First-principles data

We ran r2SCAN+rVV10 on KVMoO6 in Cm and found that its average volume per atom is 14 A^3/atom.

When Rh3Te8 in P2/m is calculated with r2SCAN, the average volume per atom is 26 A^3/atom.

We ran r2SCAN+rVV10 on CaSiF6 in Fm-3m and found that its enthalpy of formation is -3.8 eV per atom. When CaSiF6 (tetragonal) is measured, the formation enthalpy is -2824 kJ/mol, or -3.659 eV/atom (298.15 K).

We ran r2SCAN on MoBO3 in R-3c and found that its average volume per atom is 10 A^3/atom.

When CrVO3 in R32 (double counting: following, bands: r2scan, kelvin: 600) is calculated with r2SCAN+DMFT at 600 K, paramagnetic, the DMFT long-time local moment along one axis in the paramagnetic state, maximum over sites is 2.87 μ_B.

When SrCoSb2S5 in P212121 is calculated with r2SCAN+rVV10, the enthalpy of formation is -0.8 eV per atom.

When Nb2O4(SeO3) in Cc (non-spin-polarized) is calculated with r2SCAN+rVV10, the enthalpy of formation is -2.2 eV per atom.

When CaSc5V3 in P4/nmm is calculated with r2SCAN, the average volume per atom is 22 A^3/atom.

We ran r2SCAN on Ti5Sn2Si in I4/mcm and found that its maximum magnetic moment on an individual atom is 0.32 μ_B, its magnetization is 0.00 T, its magnitude of the spin polarisation of the Fermi-level density of states is 0.00 % and its ferromagnetic stabilization energy relative to the lowest competing magnetic order is -4 meV per magnetic atom.

We ran r2SCAN+rVV10 on La2NiSnS6 in P21/m and found that its enthalpy of formation is -1.5 eV per atom.

When NaYCoWO6 in P21 is calculated with r2SCAN+U, the energy lowering from the most stable collinear to a spiral spin structure is 0.0 meV per magnetic atom, the share of the cost of twisting the spins removed by exchange frustration is 5 %, the spin-spiral turn angle between the closest neighbors that turn, measured from collinear alignment is 0.00 deg and the spin rotation per unit length along the spiral propagation direction is 0 ° per nm.

We ran r2SCAN on the (111) surface of Cr3ZnN in P-4m2 and found that its surface energy γ is 2.0 J/m².

When the (201) surface plane of Sn2ClF3 in P213 is calculated with r2SCAN, the surface energy γ is 0.3 J/m².

When V2OF2 in P-3m1 is calculated with r2SCAN+rVV10, the enthalpy of formation is -2.7 eV per atom.

We ran r2SCAN+U on CdGe5Mo2O12 in P312 and found that its calculated smallest direct band-gap energy E_g,dir is 2.31 eV.

We ran r2SCAN+DMFT at 600 K with U = 4.2 eV and a fixed double counting on NbV2Pd9 in I4/mmm (u: 4.2, double counting: fixed, bands: r2scan, kelvin: 600) and found that its smaller of the magnetic-ion shares of the valence and conduction band edge states in DMFT, taken as 0 when no gap exists or a wide band sets it is 0.00 %.